Simulation summary

Q: What does r2SCAN+U+rVV10 give for V₂Si₂O₈(OH)₂·H₂O (1 1 0) (#18)?
A: The surface energy is 0.56 J/m2.

Q: What does r2SCAN meta-GGA give for HfZr₃O₈ (1 0 2) (#121)?
A: The surface energy is 1.81 J/m2.

Q: What does r2SCAN+U give for the (110) surface of MgTiVO4 (P4122) (remark: may be polar)?
A: The surface energy is 1.50 J/m2.

Task: estimate the r2SCAN meta-GGA result for the (10-12) surface of Ni9Cu3Ge4Si2 (P-62m) (no spin).
Answer: surface energy 1.42 J/m2

Q: What does r2SCAN meta-GGA give for YAcO₃ (1 2 1) (#62)?
A: The surface energy is 1.11 J/m2.

Q: What does r2SCAN meta-GGA give for LiSr₁₅(O₂)₁₆ (0 0 1) (#1)?
A: The surface energy is 0.42 J/m2.

Task: estimate the r2SCAN meta-GGA result for Ca₂₇SiC₂₆Se₉ (213̄0) (#156) (remark: perhaps lowered by a distortion).
Answer: surface energy 0.87 J/m2

Task: estimate the r2SCAN meta-GGA result for the (111) surface of ScAsS (P4/nmm).
Answer: surface energy 0.62 J/m2

Q: What does r2SCAN meta-GGA give for Sc₂Fe₃Al (101̄2) (#194)?
A: The surface energy is 1.85 J/m2.

Q: What does r2SCAN+rVV10 give for Ca₄PrTb₃Al₄Te₁₆ (1 0 1̄) (#1)?
A: The surface energy is 0.54 J/m2.

Task: estimate the r2SCAN meta-GGA result for rosiaite-type CaSb₂O₆ (101̄1).
Answer: surface energy 1.06 J/m2

Q: What does r2SCAN+rVV10 give for HfNbS₄ (0 0 1) (#10)?
A: The surface energy is 0.19 J/m2.

Q: What does r2SCAN+U+rVV10 give for CaCu₆O₈ (0 0 1) (#12)?
A: The surface energy is 0.42 J/m2.

Q: What does r2SCAN meta-GGA give for Mg₂Zr₃N₅ (2 0 1) (#12)?
A: The surface energy is 1.36 J/m2.

Q: What does r2SCAN meta-GGA give for Na₁₄Tl (1 0 0) (#136) (remark: perhaps lowered by a distortion)?
A: The surface energy is 0.24 J/m2.

Task: estimate the r2SCAN+U result for Mg₄CdV₃F₁₆ (1 0 0) (#44).
Answer: surface energy 0.69 J/m2